Computed values

Compound, Case, Theory, Remark, Stable charge state q at E_F = E_V (amorphous InGaZn4O7) [e]
an O vacancy with 2 N in place of 2 O beside it near the interface of amorphous HfO2 on amorphous InGaZn4O7, 0.6 Å into the amorphous InGaZn4O7 from interface 1, HISS, one site in one model; shallow levels aren't counted; involves a charge at which two N have bonded as N2 or its anion; the defect moves or rebonds away from this site; includes a wider rearrangement of the stack; a more oxidized form may be more stable, 6